Task: estimate the hybrid DFT (HSE06) result for the (1 0 0) surface of Al1 La1 Zn1 (space group Pnma, #62) (11.5 Å slab) (remark: doubtful: it includes the strain energy of another functional's geometry).
Answer: surface energy 1.28 J/m2

Q: What does DFT (LDA) give for the (0 0 1) surface of Sc1 Ti3 (space group Cmcm, #63) (7.0 Å slab) (remark: doubtful: it includes the strain energy of another functional's geometry)?
A: The surface energy is 2.06 J/m2.

Q: What does PBEsol+SOC give for the (1 0 1) surface of La4 Sc1 Y4 (space group I4/mmm, #139) (9.1 Å slab)?
A: The surface energy is 1.11 J/m2.

Q: What does MACE-MPA-0 (machine-learned potential) give for the (10-11) surface of Al2 C2 La1 (space group P-3m1, #164) (11.0 Å slab)?
A: The surface energy is 1.07 J/m2.

Task: estimate the PET-OMAD-S (machine-learned potential) result for the (1 0 0) surface of Ag1 Au2 In1 (space group I-4m2, #119) (6.1 Å slab).
Answer: surface energy 1.02 J/m2

Q: What does DFT (r2SCAN) give for the (11-20) surface of C1 N2 Nb1 Ta2 (space group P3m1, #156) (8.9 Å slab)?
A: The surface energy is 3.04 J/m2.

Task: estimate the PET-OMat-S (machine-learned potential) result for the (1 0 0) surface of Fe1 Ga1 Nb1 Ni1 (space group I-4m2, #119) (3.8 Å slab).
Answer: surface energy 1.90 J/m2

Task: estimate the r2SCAN+SOC result for the (10-10) surface of Ba1 Cu1 Ga4 Pt2 (space group R-3m, #166) (3.7 Å slab) (remark: doubtful: it includes the strain energy of another functional's geometry).
Answer: surface energy 0.99 J/m2

Q: What does hybrid DFT (HSE06) give for the (10-10) surface of Ca2RhIn3 (space group P63/mmc) (10.2 Å film) (remark: doubtful: it includes the strain energy of another functional's geometry)?
A: The surface energy is 0.75 J/m2.

Q: What does hybrid DFT (HSE06) give for the (110) surface of TiNb2Cu (space group P4mm) (4.6 Å film) (remark: doubtful: it includes the strain energy of another functional's geometry)?
A: The surface energy is 2.06 J/m2.

Task: estimate the DFT (r2SCAN) result for the (11-20) surface of Co3 Ni2 Pt1 (space group P3m1, #156) (6.4 Å slab).
Answer: surface energy 2.14 J/m2

Task: estimate the DFT (PBEsol) result for the (1 0 0) surface of In1 Ni8 (space group I4/mmm, #139) (7.6 Å slab).
Answer: surface energy 2.54 J/m2

Task: estimate the DFT (PBEsol) result for the (0 1 0) surface of Mg1 Pt2 Sn3 Sr2 (space group Cm, #8) (6.6 Å slab).
Answer: surface energy 0.99 J/m2

Task: estimate the MACE-MPA-0 (machine-learned potential) result for the (0 0 1) surface of O2 Pt1 (space group Pa-3, #205) (12.3 Å slab).
Answer: surface energy 1.18 J/m2

Q: What does PET-OMAD-S (machine-learned potential) give for the (1 1 0) surface of Al1 Ta1 Ti1 W1 (space group P4mm, #99) (6.9 Å slab)?
A: The surface energy is 2.47 J/m2.

Q: What does DFT (r2SCAN) give for the (1 0 0) surface of Ga1 In2 P2 Sb1 (space group I-4m2, #119) (4.2 Å slab)?
A: The surface energy is 0.47 J/m2.

Task: estimate the PET-OMAD-S (machine-learned potential) result for the (11-20) surface of Al1 N2 Ru1 Ti4 (space group P-6m2, #187) (5.9 Å slab).
Answer: surface energy 2.49 J/m2

Q: What does MS-B86bl give for the (100) surface of Mg4PdAl (space group I422) (6.7 Å film)?
A: The surface energy is 0.93 J/m2.

Q: What does DFT (r2SCAN) give for the (1 0 1) surface of Au2 In1 Zr3 (space group P4/mmm, #123) (12.0 Å slab)?
A: The surface energy is 1.67 J/m2.

Task: estimate the DFT (PBEsol) result for the (11-20) surface of La1 Si1 Zn1 (space group P-6m2, #187) (4.2 Å slab).
Answer: surface energy 1.35 J/m2

Q: What does optB88-vdW give for the (1 0 0) surface of Ru1 V1 W1 (space group P4/nmm, #129) (4.5 Å slab) (remark: doubtful: it includes the strain energy of another functional's geometry)?
A: The surface energy is 3.31 J/m2.

Q: What does DFT (LDA) give for the (100) surface of Ni2InTe (space group Pbcm) (7.9 Å film) (remark: doubtful: it includes the strain energy of another functional's geometry)?
A: The surface energy is 1.47 J/m2.

Task: estimate the r2SCAN+rVV10 result for the (0 0 1) surface of S2 Te2 Y3 (space group C2/m, #12) (21.5 Å slab).
Answer: surface energy 0.54 J/m2

Q: What does HSE12s+SOC give for the (11-20) surface of Ga3 In2 P1 Sb4 (space group R3m, #160) (6.5 Å slab) (remark: doubtful: it includes the strain energy of another functional's geometry)?
A: The surface energy is 0.46 J/m2.